Simulation summary

Compound  Symmetry  Case  Theory  Remark  Result
CdGeN₂ (cadmium germanium nitride)  No. 122  Al-on-Ge substitution (AlGe)  r2SCAN with HSE06 band edges  further charges may be stable  number of unpaired electrons (q = 0) 1; number of unpaired electrons (q = -1) 0.00
double perovskite O₆SbSr₂Tm(001)  -  outermost layer 2 O, subsurface TmSb, from the bulk band edges  r2SCAN  4f levels left out  E_vac − E_CBM 1.24 eV
Ru₃Sb₂Zr₂(101̄1)  No. 160  outermost layer half a layer of Sb, subsurface Zr, from the bulk band edges  HSE06  -  IP 3.69 eV
GeS₂ (germanium disulphide)  No. 122  S vacancy (VS)  r2SCAN with HSE06 band edges  -  number of unpaired electrons (q = +2) 0.00; number of unpaired electrons (q = 0) 0.00; number of unpaired electrons (q = -1) 1; number of unpaired electrons (q = -2) 0.00